At the r²SCAN level, a near-interface As dangling bond backed by Al, Ga and In (one each) in an Al2O3 on As-terminated In0.5Ga0.5As(001) stack (1.1 Å into the In0.5Ga0.5As from interface 1, the upper As-terminated (001) face of In0.5Ga0.5As against Al2O3, total charge -1, reaction: As-H + H in a bond of the channel → bare As + H2) (remark: one path at one site in one model; the bonds that change differ from those named; the H2 is bound to the site; the end is hardly a minimum; not checked against measurements) shows an energy of the final state relative to the neutral dangling bond alone, H2 in the gas and an electron at the conduction edge of In0.5Ga0.5As of 0.68 eV.